(100) YNiGe2 surface (No. 63), t_film = 10.1 Å by DFT-HSE06 → theoretical band gap 0.00 eV
Sc4PdAu2Ga (R-3m), neutral Sc-on-Pd antisite, 32-atom cell, from the pure elements by DFT-PBEsol → energy of formation 2.40 eV
Cu2In2S3Te (C2) by DFT-PBEsol → enthalpy of formation -0.42 eV/atom
FeRhCu2 (I-4m2), Os substituting for Fe, 1 in 8 by DFT-PBEsol → lattice parameter a 3.672 Å, unit-cell parameter c 7.198 Å, average nearest-neighbor distance at the 12-coordinate dopant site 2.592 Å, atomic volume change ΔΩ/Ω0 0.695 %
AgNiTe2 (No. 166), neutral Te monovacancy (V_Te), 28-atom host supercell, chemical potentials taken from the elemental phases by DFT (LDA) (remark: doubtful: it includes the strain energy of another functional's geometry) → energy of formation 1.71 eV
(010) Ni3Si4 surface (No. 12), t_film = 5.4 Å by DFT (LDA) → work function φ 5.08 eV
Ga5AlP5Sb (No. 25), Sn atom occupying a P lattice site (Sn_P) (site 2 of 5), substituted fraction x = 1/20 by DFT-HSE06 (remark: doubtful: the run may have ended in a false, metastable or unconverged electronic or spin state) → theoretical widest band gap in the vicinity of the Fermi level 0.760 eV, net spin magnetization integrated over the cell 0.000 Bohr magnetons, max. atomic spin moment ms 0.102 Bohr magnetons
SrCeN2 (R-3m) by DFT-r2SCAN → enthalpy of formation -1.40 eV/atom
HfIr2In (No. 139), neutral Ir-on-Hf antisite defect (Ir_Hf), 32-atom host supercell, chemical potentials taken from the elemental phases by DFT-HSE06 (remark: doubtful: it includes the strain energy of another functional's geometry) → energy of formation 3.41 eV
moganite (SiO2) (C2/c), Zn substituting for Si (site 2 of 2), 1 in 18 by DFT-PBEsol → net spin magnetization integrated over the cell 2 Bohr magnetons, max. atomic spin moment ms 0.330 Bohr magnetons
Ta3MoS6Se2 (Imm2), neutral N interstitial, 24-atom cell by r2SCAN+D3(BJ) → D(E) averaged from about 0.4 eV below to about 0.4 eV above EF 0.310 states/eV per atom
TiAu2 (No. 139), Fe atom occupying a Ti lattice site (Fe_Ti), substituted fraction x = 1/9 by DFT-PBEsol → D(E) averaged from about 0.4 eV below to about 0.4 eV above EF 0.665 states/eV per atom, spin polarization P close to the Fermi level -0.21 %, net spin magnetization integrated over the cell 4.995 Bohr magnetons, max. atomic spin moment ms 3.170 Bohr magnetons
chalcopyrite copper indium sulfide by DFT-r2SCAN → theoretical widest band gap in the vicinity of the Fermi level 0.358 eV, theoretical energy separation between the highest filled and lowest empty states 0.358 eV [measured: band gap = 1.5 eV (tetragonal, direct)]
Ga2S3 (Cm), Ge substituting for Ga (site 4 of 4), 1 in 12 by r2SCAN+D3(BJ) → net spin magnetization integrated over the cell 1 Bohr magnetons, max. atomic spin moment ms 0.188 Bohr magnetons
(11-20) potassium azide surface (No. 166), t_film = 10.3 Å by DFT-r2SCAN → ionization potential (IP) 4.91 eV
V2MoRuCN (No. 5) by SevenNet-l3i5 (machine-learned potential) → alloy formation enthalpy from the Imm2 parent compounds Mo3RuCN and V3RuCN 24.16 meV atom⁻¹
Y3ScGeBiTe2 (No. 6) by PET-MAD-S 1.6 (machine-learned potential) → enthalpy of formation -1.34 eV/atom
LuNi4Cd (No. 216), neutral Lu monovacancy (V_Lu), 24-atom host supercell, chemical potentials taken from the elemental phases by DFT-r2SCAN → energy of formation 4.14 eV
NaBa3Ru2O9 (No. 164) by HLE17 → D(E) averaged from about 0.4 eV below to about 0.4 eV above EF 0.711 states/eV per atom
molybdenum phosphide (No. 156), Ta atom occupying a Mo lattice site (Ta_Mo), substituted fraction x = 1/18 by PET-MAD-S 1.6 (machine-learned potential) → substitutional energy -0.39 eV
(100) MgPt2Ni surface (No. 139), t_film = 7.8 Å by EAM (force field) → surface energy σ 1.59 J m-2
RbPt2S3 (No. 166), Ag atom occupying a Pt lattice site (Ag_Pt) (6-fold site), substituted fraction x = 1/8 by DFT-HSE06 → theoretical widest band gap in the vicinity of the Fermi level 0.425 eV
MgRuIrGe (F-43m) by DFT-HSE06 → theoretical band gap 0.00 eV
Ba2HfOS3 (Immm) by r2SCAN+D3(BJ) → theoretical band gap 2.02 eV
K2LaO6At (No. 225), Se atom occupying an At lattice site (Se_At), substituted fraction x = 1/4 by HSE12 → theoretical energy separation between the highest filled and lowest empty states 1.364 eV, net spin magnetization integrated over the cell 1 Bohr magnetons, max. atomic spin moment ms 0.150 Bohr magnetons
Sc3P2Bi (P63/mmc) by DFT (LDA) → D(E) averaged from about 0.4 eV below to about 0.4 eV above EF 0.395 states/eV per atom
Nb9Pd25Ge2 (No. 8), closely spaced dopants by HISS (remark: doubtful: it includes the strain energy of another functional's geometry) → energy change ΔE on forming the pair from isolated defects 1.276 eV
Ag6ZnGa (No. 123), neutral native Zn interstitial (Zn_i), 32-atom host supercell, chemical potentials taken from the elemental phases by DFT-PBEsol → energy of formation 1.81 eV
(100) LaAgCuGe2 surface (No. 119), t_film = 8.5 Å by DFT-HSE06 → D(E) averaged from about 0.2 eV below to about 0.2 eV above EF 0.409 states/eV per atom
(001) HfPtGe surface (No. 62), t_film = 7.6 Å by DFT-HSE06 → theoretical band gap 0.00 eV
IrPtGe4 (I41/amd), (110) surface, 8.4 Å film by r2SCAN+rVV10+SOC → theoretical band gap 0.00 eV
As3Se4 (R-3m), sheet, 1 layer by vdW-DF3-opt1 → work function φ 4.69 eV